Calculated properties

compound  space group  theory  modulus of rigidity [GPa]  Young's modulus [GPa]
orthorhombic MgNi2O3  Immm  r2SCAN+U  117  294
tetragonal ordered K0.5Li0.5F  P4/nmm  r2SCAN+rVV10  16  43